First-principles data

zinc-blende GaP [F-43m], Au on Ga's site, with the pure elements as reservoirs | rev-vdW-DF2 with HSE06 band edges (remark: not checked against measurements) | energy of defect formation with the Fermi level at the gap centre 1.92 eV | energetically most favorable charge state, Fermi level halfway between VBM and CBM -1 e
rhombohedral Sb2Te3 [R-3m], interstitial Co, with the pure elements as reservoirs | r²SCAN+rVV10 with HSE06 band edges (remark: an unsure finite-size correction; a lower state may be missing; not checked against measurements) | energy of defect formation with the Fermi level at the gap centre 1.12 eV | energetically most favorable charge state, Fermi level halfway between VBM and CBM 1 e
stibnite Sb2S3 [Pnma], interstitial Co, with the pure elements as reservoirs | HSE06 (remark: a lower state may be missing; a hybrid suits this metal reservoir poorly; not checked against measurements) | energy of defect formation with the Fermi level at the gap centre -0.49 eV | energetically most favorable charge state, Fermi level halfway between VBM and CBM 2 e | defect formation energy at the valence band maximum (q = +2) -2.33 eV | defect formation energy at the valence band maximum (q = 0) -0.03 eV
tetragonal O3PbTi, Rh dopant on a Ti site, μi = μi(pure element) for every species | HSE06 (remark: a hybrid suits this metal reservoir poorly; not checked against measurements) | energy of defect formation with the Fermi level at the gap centre 7.68 eV | energetically most favorable charge state, Fermi level halfway between VBM and CBM -1 e | defect formation energy at the valence band maximum (q = +1) 7.98 eV | defect formation energy at the valence band maximum (q = 0) 8.42 eV | defect formation energy at the valence band maximum (q = -1) 9.24 eV